Calculated properties

compound & space group & functional & result \\
\hline
Cu1 Mg1 P1 & P63/mmc, #194 & HSE03 & C33 108.6 GPa; C44 15.67 GPa; polycrystalline Poisson's ratio ν (Hill average) 0.354 \\
Cu2 Ni5 Ti1 & I4/mmm, #139 & EAM (force field) & bulk modulus 147 GPa \\